Calculated properties

| Crystal | Symmetry | Case | Method | Result |
|---|---|---|---|---|
| titanium hydride | - | thin (111)-oriented layer, thickness of about 8 Å, with substitution of the outermost H by I | optB86b-vdW | D(E) averaged from about 0.2 eV below to about 0.2 eV above EF 0.473 states/eV per atom |
| AgGaNBr | R3m | - | PBEsol | lattice parameter a 3.325 Å; c-axis length 21.21 Å; density ρ 6.660 g/cm^3; average nearest-neighbor distance 2.158 Å; shortest interatomic distance d_min 1.954 Å |